First-principles data

## tetragonal Sn4Cu3IrLa2 (P-4m2)
DFT (r2SCAN) results
absorption cross section per unit volume of a small sphere in water from 400 to 700 nm: 19 μm²/μm³
absorption cross section per unit volume of a small sphere in water from 700 to 1350 nm: 6.2 μm²/μm³

## monoclinic Al2Pd4La3 (C2/m)
DFT (r2SCAN) results
absorption cross section per unit volume of a small sphere in water from 400 to 700 nm: 23 μm²/μm³
absorption cross section per unit volume of a small sphere in water from 700 to 1350 nm: 5.4 μm²/μm³

## hexagonal Au3Ca5 (P6_3/mcm)
DFT (r2SCAN) results
absorption cross section per unit volume of a small sphere in water from 400 to 700 nm: 59 μm²/μm³
absorption cross section per unit volume of a small sphere in water from 700 to 1350 nm: 4.4 μm²/μm³

## BaAg6Ga2 (P4/mmm)
DFT (r2SCAN) results
absorption cross section per unit volume of a small sphere in water from 400 to 700 nm: 21 μm²/μm³
absorption cross section per unit volume of a small sphere in water from 700 to 1350 nm: 4.8 μm²/μm³

## trigonal Al2Zn3Cu4 (P-3m1)
DFT (r2SCAN) results
absorption cross section per unit volume of a small sphere in water from 400 to 700 nm: 9.6 μm²/μm³
absorption cross section per unit volume of a small sphere in water from 700 to 1350 nm: 6.1 μm²/μm³

## tetragonal Tl3Tb5 (I4/mcm)
DFT (r2SCAN) results
absorption cross section per unit volume of a small sphere in water from 400 to 700 nm: 21 μm²/μm³
absorption cross section per unit volume of a small sphere in water from 700 to 1350 nm: 6.1 μm²/μm³

## tetragonal Pt6RhCo (P4/mmm)
DFT (r2SCAN) results
absorption cross section per unit volume of a small sphere in water from 400 to 700 nm: 11 μm²/μm³
absorption cross section per unit volume of a small sphere in water from 700 to 1350 nm: 2.7 μm²/μm³

## monoclinic Al2NiLa8 (C2/m)
DFT (r2SCAN) results
absorption cross section per unit volume of a small sphere in water from 400 to 700 nm: 14 μm²/μm³
absorption cross section per unit volume of a small sphere in water from 700 to 1350 nm: 3.9 μm²/μm³

## Sc2MgAl (P4/mmm)
DFT (r2SCAN) results
absorption cross section per unit volume of a small sphere in water from 400 to 700 nm: 23 μm²/μm³
absorption cross section per unit volume of a small sphere in water from 700 to 1350 nm: 5.0 μm²/μm³

## orthorhombic Au2Ca5Ge2 (Cmce)
DFT (r2SCAN) results
absorption cross section per unit volume of a small sphere in water from 400 to 700 nm: 20 μm²/μm³
absorption cross section per unit volume of a small sphere in water from 700 to 1350 nm: 11 μm²/μm³

## Ca2Ga5Ge (Cmcm)
DFT (r2SCAN) results
absorption cross section per unit volume of a small sphere in water from 400 to 700 nm: 10 μm²/μm³
absorption cross section per unit volume of a small sphere in water from 700 to 1350 nm: 4.3 μm²/μm³

## rhombohedral AlLaCa (R-3m)
DFT (r2SCAN) results
absorption cross section per unit volume of a small sphere in water from 400 to 700 nm: 17 μm²/μm³
absorption cross section per unit volume of a small sphere in water from 700 to 1350 nm: 3.9 μm²/μm³

## monoclinic In9Mg3Ba (C2/m)
DFT (r2SCAN) results
absorption cross section per unit volume of a small sphere in water from 400 to 700 nm: 7.6 μm²/μm³
absorption cross section per unit volume of a small sphere in water from 700 to 1350 nm: 2.3 μm²/μm³

## tetragonal AlFeW (I4mm)
DFT (r2SCAN) results
absorption cross section per unit volume of a small sphere in water from 400 to 700 nm: 8.8 μm²/μm³
absorption cross section per unit volume of a small sphere in water from 700 to 1350 nm: 4.2 μm²/μm³

## monoclinic Co2Mg5La4 (P2/m)
DFT (r2SCAN) results
absorption cross section per unit volume of a small sphere in water from 400 to 700 nm: 22 μm²/μm³
absorption cross section per unit volume of a small sphere in water from 700 to 1350 nm: 4.8 μm²/μm³

## tetragonal Sn3CoLa (I4mm)
DFT (r2SCAN) results
absorption cross section per unit volume of a small sphere in water from 400 to 700 nm: 13 μm²/μm³
absorption cross section per unit volume of a small sphere in water from 700 to 1350 nm: 4.0 μm²/μm³

## monoclinic TiHf5C6 (C2/m)
DFT (r2SCAN) results
absorption cross section per unit volume of a small sphere in water from 400 to 700 nm: 15 μm²/μm³
absorption cross section per unit volume of a small sphere in water from 700 to 1350 nm: 6.7 μm²/μm³

## tetragonal Pt3PdLa2Sb4 (P-4m2)
DFT (r2SCAN) results
absorption cross section per unit volume of a small sphere in water from 400 to 700 nm: 17 μm²/μm³
absorption cross section per unit volume of a small sphere in water from 700 to 1350 nm: 7.3 μm²/μm³

## orthorhombic CrW (Imma)
DFT (r2SCAN) results
absorption cross section per unit volume of a small sphere in water from 400 to 700 nm: 8.6 μm²/μm³
absorption cross section per unit volume of a small sphere in water from 700 to 1350 nm: 3.0 μm²/μm³

## tetragonal AlZn4Au3Sr2 (P-4m2)
DFT (r2SCAN) results
absorption cross section per unit volume of a small sphere in water from 400 to 700 nm: 23 μm²/μm³
absorption cross section per unit volume of a small sphere in water from 700 to 1350 nm: 4.4 μm²/μm³

## CoIrGa2 (Fm-3m)
DFT (r2SCAN) results
absorption cross section per unit volume of a small sphere in water from 400 to 700 nm: 17 μm²/μm³
absorption cross section per unit volume of a small sphere in water from 700 to 1350 nm: 5.5 μm²/μm³

## monoclinic SnY4Sb2Se (P2/m)
r2SCAN+rVV10 results
absorption cross section per unit volume of a small sphere in water from 400 to 700 nm: 14 μm²/μm³
absorption cross section per unit volume of a small sphere in water from 700 to 1350 nm: 6.9 μm²/μm³

## orthorhombic ordered CaGa1.5Al2.5 (Ibam)
DFT (r2SCAN) results
absorption cross section per unit volume of a small sphere in water from 400 to 700 nm: 8.7 μm²/μm³
absorption cross section per unit volume of a small sphere in water from 700 to 1350 nm: 4.0 μm²/μm³

## monoclinic Zn7Rh3 (C2/m)
DFT (r2SCAN) results
absorption cross section per unit volume of a small sphere in water from 400 to 700 nm: 20 μm²/μm³
absorption cross section per unit volume of a small sphere in water from 700 to 1350 nm: 5.8 μm²/μm³